compound & case & theory & remark & result \\
\hline
hydroxylated monoclinic HfO2(-111), with 2.3 terminal OH and 2.3 bridging OH per nm² & Hf atom (in HfI3; bonded to 3 I, and to 3 O of the surface) of the adsorbed product of the step O-H* + HfI4 → O-HfI3* + HI, coverage 0.76 per nm² & PBEsol ΔSCF on r2SCAN+rVV10 geometries & not checked against measurements; the product may have lower forms; less sure for a transition metal in a compound & E$_B$(Hf 4f7/2) − E$_B$(Hf 4f7/2 of Hf bonded to 4 I in gas-phase HfI$_4$) -1.68 eV \\
α-cristobalite SiO$_2$(101) slab with single (Q3) silanols at a coverage of 4.9 nm⁻² & Hf atom (in Br3Hf; bonded to 3 Br, and to 2 O of the surface) of the adsorbed product of the step O-H* + HfBr4 → O-HfBr3* + HBr, coverage 0.61 per nm² & r2SCAN ΔSCF on r2SCAN+rVV10 geometries & not checked against measurements; the product may have lower forms; less sure for a transition metal in a compound & E$_B$(Hf 4f7/2) − E$_B$(Hf 4f7/2 of Hf bonded to 4 Br in gas-phase HfBr$_4$) -0.78 eV; initial-state contribution to the hafnium 4f7/2 chemical shift from hafnium with 4 bonded bromine neighbours in HfBr$_4$ vapour -0.34 eV; final-state relaxation contribution to the Hf 4f7/2 chemical shift from hafnium bonded to 4 bromine atoms in the free HfBr$_4$ molecule -0.44 eV \\